Calculated properties

Task: estimate the r²SCAN+rVV10 result for Sc<sub>2</sub>Pb<sub>2</sub>STe<sub>4</sub> in R3m, no. 160.
Answer: ΔH<sub>f</sub> -0.96 eV atom⁻¹

Task: estimate the WC result for Na4GaI2Cl3 in Cm (remark: doubtful: it includes the strain energy of another functional's geometry).
Answer: ΔH<sub>f</sub> -1.43 eV atom⁻¹

Task: estimate the SCAN result for GaIn<sub>2</sub>NaCl<sub>4</sub> in P2/m, no. 10 (remark: doubtful: it includes the strain energy of another functional's geometry).
Answer: ΔH<sub>f</sub> -1.15 eV atom⁻¹

Task: estimate the HSE06 result for Cu<sub>2</sub>BeGeSe<sub>2</sub>S<sub>2</sub> in C2, no. 5.
Answer: ΔH<sub>f</sub> -0.54 eV atom⁻¹

Task: estimate the HSE06 result for ZrHf2Mo in P4/mmm.
Answer: ΔH<sub>f</sub> 0.08 eV atom⁻¹

Task: estimate the PBEsol result for B<sub>7</sub>N<sub>4</sub>P<sub>3</sub> in I-4m2, no. 119.
Answer: ΔH<sub>f</sub> -0.53 eV atom⁻¹

Q: What does PBEsol give for AuPt<sub>2</sub> in I4/mmm, no. 139?
A: The ΔH<sub>f</sub> is 0.05 eV atom⁻¹.

Q: What does AM05 give for VTi<sub>2</sub>Ge<sub>6</sub> in C222, no. 21?
A: The ΔH<sub>f</sub> is -0.46 eV atom⁻¹.